{"formula": "Mn-Pd compound Mn3Pd2", "sg": "P2/m", "xc": "r2SCAN+rVV10", "K0 [GPa]": 132}
{"formula": "Y-Fe-Al compound Y2Fe9Al8", "sg": "R-3m", "case": "(0001) surface", "xc": "RPBE", "remark": "on the Al side of (0001), nearest to Fe", "Ea(N2(g) dissociative adsorption, RPBE) [eV]": 0.03}
{"formula": "niobium vanadium oxide (NbVO5)", "sg": "Pnma", "case": "(010) surface", "xc": "r2SCAN+rVV10", "surface formation energy [J/m2]": 0.91}
{"formula": "GeSb4Te4", "sg": "P-3m1", "case": "neutral Te vacancy, Te-rich", "xc": "r2SCAN+rVV10", "formation energy E_f [eV]": 1.54}
{"formula": "strontium lanthanum rhodium arsenide (SrLa2Rh4As4)", "sg": "Pmmm", "xc": "r²SCAN", "density [g cm⁻³]": 7.93, "formation energy ΔEcp relative to the most competing phases [meV atom⁻¹]": 30, "cohesive energy per atom [eV atom⁻¹]": 5.00, "density of states at the Fermi level [per eV per atom]": 0.45}
{"formula": "BaSi4O9", "sg": "P-6c2", "case": "(10-12) surface", "xc": "r²SCAN", "surface formation energy [J/m2]": 1.22}
{"formula": "Fe-Co compound Fe2Co", "sg": "I4/mmm", "case": "H at an interstitial site", "xc": "r²SCAN", "H-induced change in net cell magnetic moment (one atom added) [μB]": 0.16, "decrease in total magnetic moment on adding one H atom [μB]": -0.16}
{"formula": "In7GeCAs7S32", "sg": "P1", "xc": "r2SCAN+rVV10", "ΔEf [eV atom⁻¹]": -0.25}
{"formula": "manganese iron rhodium antimonide (Mn2FeRh4Sb)", "sg": "Pmmn", "xc": "r²SCAN", "V/N [A^3/atom]": 14.6}
{"formula": "calcium chromium oxide (Ca2CrO4)", "sg": "Pbam", "xc": "HSE06", "computed Eg^dir [eV]": 2.23, "density [g cm⁻³]": 3.98, "formation energy ΔEcp relative to the most competing phases [meV atom⁻¹]": 79}
{"formula": "lanthanum bismuth indium sulfide (LaBiIn2S6)", "sg": "Pmn21", "xc": "r2SCAN+rVV10", "ΔEf [eV atom⁻¹]": -1.11}
{"formula": "InSn4Te2", "sg": "R-3m", "xc": "r²SCAN", "V/N [A^3/atom]": 35.5}
{"formula": "thallium tin antimonide (TlSn2Sb)", "sg": "I-42d", "xc": "r²SCAN", "ΔEf [eV atom⁻¹]": 0.11}
{"formula": "LuAu3O6", "sg": "C2/m", "xc": "r²SCAN", "V/N [A^3/atom]": 14.3}
{"formula": "magnesium aluminum zirconium nitride (MgAl2ZrN4)", "sg": "R-3m", "xc": "HSE06", "computed Eg^dir [eV]": 3.09, "computed Eg^SOC [eV]": 2.71}
{"formula": "Mg-Pt-Ga compound Mg2PtGa", "sg": "P63/mmc", "case": "(10-12) surface", "xc": "r²SCAN", "surface formation energy [J/m2]": 1.19}